{"compound": "SrPbZrHfO₆", "space_group": "I4̄, tetragonal", "method": "optB88-vdW", "remark": "doubtful: it includes the strain energy of another functional's geometry", "energy relative to the composition-weighted average of Sr₂ZrHfO₆ and Pb₂ZrHfO₆ in their I4/m forms [meV atom⁻¹]": -1.029}